Q: What does r²SCAN give for the recoil ejection of TiO from the surface of bare TiN(100) + 8.4 O/nm² (kick along the outward normal to the entire TiO group with the ligands it shares with neighbours, 5 Ti–N and 1 O–Ti surface bonds, Ti 1.80 Å beneath the top atom, cell area 0.71 nm², 0 K)?
A: The mean Ti–N anchoring bond length, pre-kick is 2.15 angstrom, the O–Ti internuclear separation for the bond holding it to the surface before the recoil is applied is 1.98 angstrom, the intragroup Ti-O bond length before the kick is 1.75 angstrom, the Σq_Bader of the group before the kick is 1.00 e, the pre-recoil Bader charge QB of the Ti that receives the kick is 2.03 e and the average QTAIM charge of the N atoms directly bonded to it before the impulse is -1.55 e.